Compound	System	Functional	Remark	Result
H/Ge(100)-(2×1) with H-Ge-Ge-H dimers	etch step (*Ge)2(*GeH)GeH + HF(g) → (*Ge)2GeHF + *GeH2 (HF breaking the Ge-Ge dimer bond), 1.28 nm² supercell	rev-vdW-DF2//r²SCAN+rVV10	not checked against measurements	reactant adsorption energy (negative if bound) -0.21 eV
α-cristobalite SiO2(101) with 4.9 single silanols per nm²	reaction Y-O-H* + InMe3 → Y-O-InMe2* + CH4 (next cycle's ligand exchange; following O-H* + YCp3 → O-Y(C5H5)2* + CpH and then O-Y(C5H5)2* + H2O → O-Y(C5H5)(OH)* + CpH and then O-Y(C5H5)(OH)* + H2O → O-Y(OH)2* + CpH; the grafted Y is bonded to three O and one OH of the surface), 1.63 nm² cell	rev-vdW-DF2//r²SCAN+rVV10	not checked against measurements; a surface group had already gained or lost an atom, unlike in the equation; the reference surface relaxed to a lower form; the starting fragment isn't quite the equation's	reactant adsorption energy (negative if bound) -1.08 eV; E<sub>rxn</sub> (non-interacting reactants to non-interacting products) -1.00 eV; reaction energy at the best site found, after byproduct desorption and relative to the separated reactants -1.32 eV; energy change on going from infinitely separated reactants to surface-bound products, before any desorb -1.09 eV; gaseous product desorption energy 0.09 eV
adsorbate-free anatase TiO<sub>2</sub>(001)	etch step *TiCl2 + HCl(g) → *TiCl2-Cl + H (on 1 O) (HCl splitting its H-Cl bond; once the site has reacted with 2 HCl), surface unit cell of 1.28 nm²	ωB97M-V//r²SCAN+rVV10	not checked against measurements; the reference surface relaxed to a lower form; the surface is metastable, as it has a lower form	adsorption energy before reaction (negative if bound) -0.28 eV; reaction energy from the separated reactants to the product -0.77 eV
β-Si<sub>3</sub>N<sub>4</sub>(0001) surface with 6.0 NH<sub>2</sub>/nm² and 6.0 NH/nm²	reaction N-H* + BMe3 → N-BMe2* + CH4 (first ligand exchange), 1.50 nm² surface cell	HSE06-D3(BJ)//r²SCAN+rVV10 with a CCSD(T) cluster correction	not checked against measurements	reactant adsorption energy (negative if bound) -0.96 eV; E<sub>rxn</sub> (non-interacting reactants to non-interacting products) -1.50 eV; energy change on going from infinitely separated reactants to surface-bound products, before any desorb -1.64 eV; gaseous product desorption energy 0.14 eV
bare Pt(111) surface	reaction WF6 → WF5* + F* (dissociative adsorption), surface cell area 1.07 nm²	RPBE//r²SCAN+rVV10	not checked against measurements; its electronic state is in doubt	adsorption energy before reaction (negative if bound) 0.30 eV; reaction energy relative to the separated reactants 1.86 eV; best-site reaction energy, separated reactants to product (best of the sites found) 1.73 eV
(2×1)-reconstructed Si(100) carrying one Cl on every dimer atom	etch step (*Si)2(*SiCl)SiCl + Cl(g) → (*Si)(*SiCl)SiCl2 + *Si• (Cl• breaking the Si-Si back bond; biaxially strained by +2%), surface unit cell of 1.23 nm²	RPBE//r²SCAN+rVV10	not checked against measurements; without the halogen atom's spin-orbit coupling	adsorption energy before reaction (negative if bound) -0.11 eV; reaction energy from the separated reactants to the product -0.81 eV
hydroxylated monoclinic-phase ZrO<sub>2</sub>(-111) slab with 2.3 on-top OH, 2.3 bridging OH and 2.3 H<sub>2</sub>O per nm²	reaction O-H* + Zr(NMe2)4 → O-Zr(NMe2)3* + HNMe2 (first ligand exchange), surface cell area 1.33 nm²	RPBE//r²SCAN+rVV10	not checked against measurements; other bonds change too	adsorption energy before reaction (negative if bound) 1.28 eV; reaction energy with both reactants and products at infinite separation 0.53 eV; reaction energy excluding product desorption (separated reactants to adsorbed products) 1.26 eV
bare wurtzite ZnO(10-10)	reaction SiCl4 → SiCl3* + Cl* (dissociative adsorption), 1.34 nm² surface cell	rev-vdW-DF2//r²SCAN+rVV10	not checked against measurements	reactant adsorption energy (negative if bound) -0.57 eV; reaction energy relative to the separated reactants -2.34 eV; E<sub>product</sub> − E<sub>separated</sub> reactants at the lowest-energy site found -2.38 eV
α-Al<sub>2</sub>O<sub>3</sub>(0001) hydroxylated to 15.3 bridging OH/nm²	reaction O-H* + SiMe(OMe)3 → O-SiMe(OMe)2* + MeOH (first ligand exchange), 1.37 nm² surface cell	RPBE//r²SCAN+rVV10	not checked against measurements	reactant adsorption energy (negative if bound) 0.15 eV; E<sub>rxn</sub> (non-interacting reactants to non-interacting products) 0.62 eV; reaction energy at the best site found, after byproduct desorption and relative to the separated reactants 0.48 eV; energy change on going from infinitely separated reactants to surface-bound products, before any desorb 0.47 eV; gaseous product desorption energy 0.15 eV